DFT results

With GGA-PBEsol, we obtain for HfWO5 (space group #26) a m_e* of 1.74 m0.
Calculations on a 2D slab of HfSn2Se6 (space group #12) (2 monolayers) with PBE+D3(BJ) (remark: doubtful: the gap is so narrow that the bands may be inverted) yield a m_e* of 0.78 m0.
With r2SCAN meta-GGA, we obtain for a 2D slab of boron nitride (space group #187) (5 monolayers) a m_e* of 0.51 m0.
With GGA-PBE, we obtain for YSc2AlN4 (space group #10) a m_e* of 0.22 m0.
Calculations on SiGeO4 (space group Pnc2) with r2SCAN meta-GGA yield a m_e* of 0.34 m0.
Calculations on SrCaC2O6 (space group #26) with r2SCAN meta-GGA yield a m_e* of 1.02 m0.
With WC, we obtain for Li2TaNbO6 (space group #148) a m_e* of 0.61 m0.
Calculations on zinc metatitanate (space group #33) with PBE+U (remark: doubtful) yield a m_e* of 1.96 m0.
Calculations on Mg2Zn3Cd3O8 (space group Pm) with r2SCAN meta-GGA yield a m_e* of 0.20 m0.
With PBE+D3(BJ), we obtain for Mo3SeS5 (space group Cm) (remark: doubtful) a m_e* of 0.88 m0.
Calculations on a 2D slab of matlockite-type bismuth oxyiodide (thickness 1 layer) with DFT-LDA yield a m_e* of 0.18 m0.
Calculations on Hf2ZrSnO8 (space group #1) with GGA-PBEsol yield a m_e* of 1.32 m0.
With rev-vdW-DF2, we obtain for W3MoS4Te3Se (space group #6) a m_e* of 0.54 m0.
With r2SCAN meta-GGA, we obtain for NaLi3H8O4Cl4 (space group #12) a m_e* of 0.46 m0.
Calculations on K2NaNb3O9 (space group #156) with AM05 yield a m_e* of 0.83 m0.
With r2SCAN meta-GGA, we obtain for InAlO3 (space group R3c) a m_e* of 0.31 m0.
Calculations on a 2D slab of ordered In0.5Ga0.5Se (space group #186) (4 monolayers) with PBE+D3(BJ) yield a m_e* of 0.14 m0.
Calculations on K2Ag4Cl4IBr (space group #6) with PW91 yield a m_e* of 0.44 m0.
With DFT-LDA, we obtain for Pb2MoWO8 (space group #82) a m_e* of 1.07 m0.
With GLLB-SC, we obtain for ordered WS0.5Se1.5 (space group #11) (remark: doubtful) a m_e* of 0.49 m0.
Calculations on 3R-tungsten disulfide (space group #160) with r2SCAN+rVV10 yield a m_e* of 0.56 m0.
Calculations on GeSb2Se4 (space group R3m) with DFT-LDA (remark: doubtful: the gap is so narrow that the bands may be inverted) yield a m_e* of 0.14 m0.
Calculations on CdHgZr2S6 (space group R32) with SCAN yield a m_e* of 0.43 m0.
With r2SCAN+D3(BJ), we obtain for LaYO2I2 (space group #74) (remark: doubtful) a m_e* of 1.23 m0.